DFT results

Calculations on XeF$_{2}$/m-HfO$_{2}$(001) (clean surface) (coverage 0.95 per nm², reacted: split into Xe (on Hf) and 2 × F (on Hf), 2 Xe-F bonds opened) with rev-vdW-DF2//r2SCAN+rVV10 (remark: not checked against measurements; the surface is metastable, as it has a lower form; other products may be lower) yield an energy of reactive adsorption from the gas phase, negative for exothermic adsorption of -3.96 eV.

Calculations on CF$_{3}$/m-ZrO$_{2}$($\bar{1}$11) (clean surface) (coverage 0.75 per nm², reacted: split into CF (on O) and 2 × F (on Zr), 2 C-F bonds opened) with rev-vdW-DF2//r2SCAN+rVV10 (remark: not checked against measurements; other products may be lower) yield an energy of reactive adsorption from the gas phase, negative for exothermic adsorption of -2.78 eV.

Calculations on NH$_{2}$ on H-covered GaN(0001) where H occupies 3/4 of the top-layer Ga atoms (coverage 0.95 per nm², reacted: NH3 (with H from the surface, on Ga)) with ωB97M-V//r2SCAN+rVV10 (remark: not checked against measurements; the slab has an unscreened polarization field; other products may be lower) yield an energy of reactive adsorption from the gas phase, negative for exothermic adsorption of -3.23 eV.